First-principles data

formula; case; theory; remark; ¹⁷O quadrupolar coupling constant C_Q [MHz]; asymmetry parameter η of the electric field gradient tensor
amorphous-phase InGaZnO4; "O atom (bonded to 2 In and 1 Zn; 2.77 Å from the defect) at interstitial H (charge -1; as H on metal; nearest metals Zn at 1.7 Å, Zn at 1.7 Å, In at 2.6 Å, Ga at 3.3 Å and Zn at 3.3 Å)"; r²SCAN; "such values missed their lab check; a learned potential made the glass; usually not the lowest form at this charge"; 4.96; 0.54